First-principles data

gas-phase reaction TeH(vinyl) → TeH + vinyl / PBE0-D3(BJ) / reactant Te-C distance to the leaving group: 2.094 Å / total bond order to the leaving ligand (Wiberg-Mayer analysis): 1.02 / relaxed force constant (1/compliance constant) of the scissile bond: 242 N/m / atoms-in-molecules (AIM) charge on the leaving ligand in the reactant: -0.27 e / non-ZPE-corrected dissociation energy to fragments in their unrelaxed geometries: 303 kJ/mol
gas-phase reaction Te(iPr)Cl → TeCl + iPr / PBE0-D3(BJ) / reactant Te-C distance to the leaving group: 2.159 Å / total bond order to the leaving ligand (Wiberg-Mayer analysis): 0.93 / relaxed force constant (1/compliance constant) of the scissile bond: 186 N/m / atoms-in-molecules (AIM) charge on the leaving ligand in the reactant: -0.11 e / non-ZPE-corrected dissociation energy to fragments in their unrelaxed geometries: 261 kJ/mol